Compound & Space group & Case & Theory & Result \\
\hline
CSi₆Sn₃ (010) surface & #44 & 5.9-Å-thick slab & MGGAC & N(E) within ~0.2 eV of EF 0.218 states/eV per atom \\
Ba₂Cu₃O₆Tm (101) surface & #123 & 3.6-Å-thick slab & PBEsol & N(E) within ~0.2 eV of EF 1.039 states/eV per atom; spin polarization near EF -78.45 %; maximum atom-resolved spin moment 1.738 μ_B \\